Q: What does DD-RSH-CAM give for a Mn-on-Ga substitution (MnGa) in ordered Ga0.75Al0.25P in P-43m, no. 215 (alloy with ordered site occupancies) (remark: this charge state isn't settled)?
A: The minimum Mn–P interatomic distance in charge state +1 is 2.42 Å, the off-centre displacement of the Mn atom at charge +1 is 0.03 Å, the minimum Mn–P interatomic distance in charge state 0 is 2.45 Å, the off-centre displacement of the Mn atom at charge 0 is 0.00 Å, the minimum Mn–P interatomic distance in charge state -1 is 2.46 Å and the off-centre displacement of the Mn atom at charge -1 is 0.00 Å.